| compound | space group | case | method | substitutional energy [eV] |
|---|---|---|---|---|
| InGaAl2P4 | I-4 | Si substituting for Al (site 2 of 2), 1 in 10 | PET-OMat-S (machine-learned potential) | 1.15 |